Crystal & System & Theory & Remark & E$_{seg}$ relative to the middle of the film (negative means favorable) [eV per Zn] \\
\hline
t-Hf$_{0.5}$Zr$_{0.5}$O$_{2}$ (101) slab in vacuum (P42/nmc, 6 cation layers) & indexing cell 3.6 × 3.6 × 5.2 Å, Hf–Zr alternating-plane order, bare faces, 1 Zn-for-Hf and 1 O vacancy per 45 Å² cell, dopants in the surface cation layer & r²SCAN on r²SCAN+rVV10 geometries & the same calculation in r2SCAN+rVV10 missed its lab check; the doped film is only metastable; the doped film is only metastable with the dopants in the middle; includes a rearrangement of a face with the dopants in the middle & -0.993 \\